First-principles data

normal spinel MgAl₂O₄, -0.8% biaxial strain in the (111) plane | r2SCAN meta-GGA | strain energy per atom 1.924 meV/atom | mean in-plane normal stress in the tension-positive convention -3.800 GPa
In₂GaAlP₃Sb in Cm, +2% biaxial strain in the (001) plane, other dimensions held | r2SCAN meta-GGA | strain energy per atom 9.144 meV/atom | mean in-plane normal stress in the tension-positive convention 2.801 GPa
ordered Ge₀.₇₅Si₀.₂₅ in Pmma, -3% biaxial strain in the (010) plane | PET-MAD-S 1.6 (machine-learned potential) | strain energy per atom 19.03 meV/atom | mean in-plane normal stress in the tension-positive convention -4.811 GPa
hexagonal diamond Si in P6₃/mmc, +2% biaxial strain in the (11-20) plane | SCAN | strain energy per atom 11.32 meV/atom | mean in-plane normal stress in the tension-positive convention 4.429 GPa
LaYMo₂N₆ in Pm, +2.4% uniaxial strain along [001], other dimensions held | r2SCAN meta-GGA | strain energy per atom 4.547 meV/atom | tension-positive uniaxial stress 3.710 GPa
Na₂Bi₂O₂SSe in P4mm, +1.5% uniaxial strain along [001] | OFR2 | strain energy per atom 0.780 meV/atom | tension-positive uniaxial stress 1.147 GPa
Sn₂Ge₃S₂Se₃ in R3m, -2.25% uniaxial strain along [0001], other dimensions held | DFT-LDA (remark: doubtful: it relaxed to a cell whose proportions differ from the given one's by over 8%) | strain energy per atom 2.283 meV/atom | tension-positive uniaxial stress -1.530 GPa
Ba3Lu4O9 in R3, +2.4% biaxial strain in the (10-10) plane, other dimensions held | MACE-MPA-0 (machine-learned potential) | strain energy per atom 14.51 meV/atom | mean in-plane normal stress in the tension-positive convention 5.640 GPa
Sb₃Se₂ in R3̄m, -1.2% biaxial strain in the (0001) plane | SevenNet-l3i5 (machine-learned potential) | strain energy per atom 1.591 meV/atom | mean in-plane normal stress in the tension-positive convention -0.742 GPa
gahnite (ZnAl₂O₄), -0.75% uniaxial strain along [111] | PET-OMat-S (machine-learned potential) | strain energy per atom 0.581 meV/atom | tension-positive uniaxial stress -2.516 GPa
zincblende AlP, +3% shear strain between [110] and [001] | r2SCAN meta-GGA | strain energy per atom 3.858 meV/atom | τ 2.006 GPa
Si₄C₃Ge in Pmm2, -1% biaxial strain in the (001) plane | DFT (PBEsol) (remark: doubtful) | strain energy per atom 2.370 meV/atom